Calculated properties

compound  space group  system  functional  integrated spin magnetization in the atom's Voronoi volume [electrons]  net s-electron spin within the atom's projector augmented-wave sphere [electrons]  spin-up minus spin-down p occupation in the atom's PAW sphere [electrons]  integrated d spin density inside the atomic PAW sphere [electrons]
diamond cubic Si  Fd-3m  Fe_i-H_i associate, charge +1, spin 1, about Cs symmetry, nucleus: Si with 1 H at 1.72 Å, 1 Fe at 2.30 Å and 4 Si at 2.35 to 2.55 Å, 2.3 Å from the atom with the most spin  HSE06  -0.040  -0.006  0.005  -0.015